Computed values

DFT (r2SCAN) run on YScCu2 (Fm-3m) finished: shear modulus = 33 GPa, Young's modulus = 88 GPa
DFT (r2SCAN) run on L12 Cu3Au (Pm-3m) finished: shear modulus = 53 GPa, Young's modulus = 142 GPa; vs observed: Cu3Au (fcc, Fm-3m): Young's modulus = 114.74 GPa (polycrystal)
r²SCAN+rVV10 run on GeTa4S8 (P63/mmc) finished: shear modulus = 47 GPa, Young's modulus = 115 GPa
DFT (r2SCAN) run on Rb3Bi2ScO6 (rubidium bismuth scandium oxide) (P-3m1) finished: shear modulus = 28 GPa, Young's modulus = 70 GPa
DFT (r2SCAN) run on W4As (P4/nmm) finished: shear modulus = 49 GPa, Young's modulus = 127 GPa
DFT (r2SCAN) run on Sr-Ag-Ga compound Sr3Ag2Ga9 (Immm) finished: shear modulus = 38 GPa, Young's modulus = 93 GPa
r²SCAN+rVV10 run on Li3Cd20SbSe24 (R3) finished: shear modulus = 12 GPa, Young's modulus = 34 GPa
DFT (r2SCAN) run on Zr3NbMoMnGe3 (Pmn21) finished: shear modulus = 71 GPa, Young's modulus = 182 GPa